180° ferroelectric domain wall lying in the (11-20) plane of wurtzite AlN, inversion domain boundary of armchair type, +1% equibiaxial strain ⊥ c
functional: r²SCAN+rVV10
remark: this method missed its lab check
expansion across the wall: 4 pm

the 180° domain wall on (11-20) in wurtzite BeO, the armchair inversion boundary, at +2% biaxial strain across the polar axis
functional: r²SCAN+rVV10
remark: this method missed its lab check
expansion across the wall: 3 pm

180° ferroelectric domain wall lying in the (10-10) plane of wurtzite GaN, IDB*, zigzag orientation, biaxial strain ε = -4% in the plane normal to [0001]
functional: r²SCAN+rVV10
remark: this method missed its lab check
expansion across the wall: 4 pm

180° ferroelectric domain wall lying in the (11-20) plane of wurtzite InN, inversion domain boundary of armchair type, -4% equibiaxial strain ⊥ c
functional: r²SCAN+rVV10
remark: this method missed its lab check; one structure has almost no gap
expansion across the wall: 8 pm

the 180° domain wall on (11-20) in wurtzite ZnO, the armchair inversion boundary, at -4% biaxial strain across the polar axis
functional: r²SCAN+rVV10
remark: this method missed its lab check
expansion across the wall: 10 pm

180° ferroelectric domain wall lying in the (21-30) plane of wurtzite SiC, IDB* structure, kink-kink separation 2.5 cells, kink-mediated wall motion using the existing kinks, ε_biax = +2% (⊥ polar axis)
functional: r²SCAN+rVV10
remark: this method missed its lab check
expansion across the wall: 4 pm

180° ferroelectric domain wall lying in the (10-10) plane of wurtzite BN, IDB* running along the zigzag direction
functional: r²SCAN+rVV10
remark: this method missed its lab check
expansion across the wall: 3 pm